Calculated properties

Compound  Theory  Remark  Log10 of the forward rate constant in s⁻¹ (200 °C)  Log10 of the forward rate constant in s⁻¹ (300 °C)  Log10 of the forward rate constant in s⁻¹ (400 °C)  Log10 of the backward rate constant in s⁻¹ (300 °C, per site at unit coverages)
CH3CH2C(C)(O)CHCC* dissociation into CH3CH2C(C)O* and CHCC* on Ru(10-15)  harmonic transition-state theory on rev-vdW-DF2  this method missed its lab check on barriers  4.6  6.2  7.3  0.3
reaction Mo((CH3)3CN)2(N(CH3)2)* → Mo((CH3)3CN)(N(CH3)2)* + (CH3)3CN* on Mo(111)  harmonic transition-state theory on RPBE//rev-vdW-DF2  -  10.9  11.2  11.5  6.4